Computed values

At the r2SCAN+rVV10 level, the reaction SiMe2(tBu)(NMe2) → C8H20NSi* + H* (by C-H scission, with the H going to the surface's N; SiMe2(tBu)(NMe2) = (tert-butyl)(dimethylamino)dimethylsilane) on bare TiN(100) surface (1.16 nm² supercell) shows a Bader partial charge on the reacting Ti atom in the transition-state structure of 1.87 e, a Bader partial charge on the reacting N atom in the transition-state structure of -1.73 e, a Bader partial charge on the reacting C atom in the transition-state structure of -1.19 e and a Bader partial charge on the reacting H atom in the transition-state structure of 0.34 e.